{"formula": "TiN", "sg": "Fm3̄m, #225", "case": "[010]-oriented step edge on the (100) face, unreconstructed monatomic step, vicinal (501) surface, terrace width 10.5 Å, Ti atom with coordination number 4 (cutoff 2.53 Å)", "xc": "DFT-PBEsol", "outward displacement from the bulk site (normal to the vicinal surface) [Å]": -0.11, "mean change in its bond lengths from the bulk [%]": -3.6, "centre of its occupied d states (relative to the Fermi level) [eV]": -3.28}
{"formula": "CoSi₂", "case": "non-close-packed step running along [112̄] on the (111) surface, fluorite-type, no reconstruction, one-trilayer-high step from the (153) vicinal surface, 5.6 Å wide terraces with full Si-Co-Si termination, edge termination ranked third in stability by PBEsol at the midpoint of the chemical potential range, minimum coordination number 4 (on Co), Si-deficient by 1 atom per period with respect to the crystal and its terraces, at the Si site with coordination number 6 within 2.76 Å", "xc": "DFT-PBEsol", "outward displacement from the bulk site (normal to the vicinal surface) [Å]": -0.19, "mean change in its bond lengths from the bulk [%]": -3.6}
{"formula": "Ru", "sg": "P6₃/mmc, #194", "case": "[1̄21̄0]-oriented step edge on the (101̄0) face, (303̄1) vicinal slab, no reconstruction, step height 1 layer, terrace width 12.7 Å, short first interlayer spacing on the terrace, second-lowest-energy step-edge termination (PBEsol), minimum coordination number 6 at Ru, evaluated at the Ru site of coordination number 11 within 3.15 Å", "xc": "DFT-PBEsol", "outward displacement from the bulk site (normal to the vicinal surface) [Å]": 0.00, "mean change in its bond lengths from the bulk [%]": -1.3, "centre of its occupied d states (relative to the Fermi level) [eV]": -3.38}
{"formula": "Cu", "sg": "Fm3̄m, #225", "case": "kink in the close-packed A ledge with a square microfacet on the (111) surface plane, unreconstructed, from vicinal (659), kink spacing 8.8 Å, terrace width 8.3 Å, averaged over Cu atoms with coordination number 9 (cutoff 3.03 Å)", "xc": "DFT-PBEsol", "outward displacement from the bulk site (normal to the vicinal surface) [Å]": -0.03, "mean change in its bond lengths from the bulk [%]": -0.7, "centre of its occupied d states (relative to the Fermi level) [eV]": -2.59}
{"formula": "RuAl", "sg": "Pm3̄m, #221", "case": "[11̄0]-oriented step edge on the (110) face, stepped (3 3 1̄) surface, terraces 8.9 Å across, non-reconstructed one-layer step, edge termination of second-lowest PBEsol formation energy with chemical potentials halfway between their limits, most undercoordinated atom Ru (7 neighbors), depleted in Al by 0.5 atoms per repeat length relative to bulk and terraces, mean for Ru with 10 neighbors inside a 3.09 Å radius", "xc": "DFT-PBEsol", "outward displacement from the bulk site (normal to the vicinal surface) [Å]": -0.03, "mean change in its bond lengths from the bulk [%]": -1.1, "centre of its occupied d states (relative to the Fermi level) [eV]": -1.96}
{"formula": "MoSi₂", "case": "[33̄1]-oriented step edge on the (110) face, C11b structure, unreconstructed, one layer high, from the vicinal (5 4 -3) surface with terraces 10.2 Å wide, for the Mo atom with 6 neighbours within 3.13 Å", "xc": "DFT-PBEsol", "outward displacement from the bulk site (normal to the vicinal surface) [Å]": -0.11, "mean change in its bond lengths from the bulk [%]": -3.2, "centre of its occupied d states (relative to the Fermi level) [eV]": -2.18}
{"formula": "NiAl", "sg": "Pm3̄m, #221", "case": "[011]-oriented step edge on the aluminum-terminated (100) face, most stable PBEsol step-edge termination at mid-range chemical potentials (least coordinated atom: Al, CN 7), Al-deficient by 1 per step repeat unit referenced to crystal plus terraces, without reconstruction, 1 layer high, derived from the (6 1̄ 1) vicinal face with 12.2 Å terraces, atom considered: Al with CN 12 at cutoff radius 2.98 Å", "xc": "DFT-PBEsol", "outward displacement from the bulk site (normal to the vicinal surface) [Å]": 0.11, "mean change in its bond lengths from the bulk [%]": 0.1}
{"formula": "Mo", "sg": "Im3̄m, #229", "case": "step along the [01̄1] direction, of the type produced by an offcut toward (100), on the (211)-oriented surface, unreconstructed monatomic step, vicinal (411) surface, terrace width 4.5 Å, Mo atom with coordination number 13 (cutoff 3.25 Å)", "xc": "DFT-PBEsol", "outward displacement from the bulk site (normal to the vicinal surface) [Å]": 0.06, "mean change in its bond lengths from the bulk [%]": -0.3, "centre of its occupied d states (relative to the Fermi level) [eV]": -2.83}
{"formula": "NiSi₂", "case": "densely packed step exposing a triangular microfacet (step B) on the (111) facet, fluorite structure, unreconstructed, terrace ending in a whole Si-Ni-Si layer, one layer high, from the vicinal (221) surface with terraces 11.0 Å wide, second lowest-energy edge termination in PBEsol at midway chemical potentials, whose least coordinated atom is Ni with 4 neighbours, with 1 fewer Si atom per period than the crystal and its terraces would have, for the Ni atom with 7 neighbours within 2.80 Å", "xc": "DFT-PBEsol", "outward displacement from the bulk site (normal to the vicinal surface) [Å]": 0.02, "mean change in its bond lengths from the bulk [%]": -0.2, "centre of its occupied d states (relative to the Fermi level) [eV]": -3.15}